## low-cristobalite SiO$_2$(101) (single-silanol coverage: 4.9 nm⁻²), band of the skeletal bend at CH bonded to two C (mixed with the C-C stretch of CH bonded to two C; skeletal bend at C bonded to two C and Si; the higher in wavenumber of 2 such; one mode per cell) at the reacting site after the step O-H* + SiPh(OMe)3 → O-SiPh(OMe)2* + MeOH, A$_{cell}$ = 1.6 nm²
r²SCAN+rVV10 results
remark: not checked against measurements; the product may have lower forms
infrared intensity per cell for polarization perpendicular to the surface: 0.5 km/mol

## β-Si3N4(0001) with 6.0 NH2 and 6.0 NH per nm², band of the N-H stretch of hydrogen-bonded NH2 bonded to two Si (the lower in wavenumber of 2 such; one mode per cell) at the reacting site after the step N-H* + MoCl5 → N-MoCl4* + HCl, 1.5 nm² cell
r²SCAN+rVV10 results
remark: not checked against measurements; the product may have lower forms
infrared intensity per cell for polarization perpendicular to the surface: 17 km/mol

## Si(100)-(2×1), with one H on each dimer atom, band of the umbrella of CH3 bonded to N (4 modes per cell) at the reacting site after the step Si-H* + HfCp(NMe2)3 → Si-Hf(C5H5)(NMe2)2* + HNMe2, 1.2 nm² cell
GGA-PBEsol results
remark: not checked against measurements; the product may have lower forms
infrared intensity per cell for polarization perpendicular to the surface: 3.0 km/mol